Simulation summary

RPBE//rev-vdW-DF2 gives the reaction CoH(PF3)4(g) + SiH3CH3(g) → CoSi(s) + 4 PF3(g) + 3/2 H2(g) + CH4(g) (remark: this method missed its lab check, putting depositions too far uphill) an electronic energy change of the reaction, ΔE of 0.00 eV, a reaction free energy ΔG(T = 200 °C, p$_{i}$ = 1 bar for each gas) of -3.32 eV, a reaction free energy ΔG(T = 300 °C, p$_{i}$ = 1 bar for each gas) of -3.95 eV and a reaction free energy ΔG(T = 400 °C, p$_{i}$ = 1 bar for each gas) of -4.58 eV.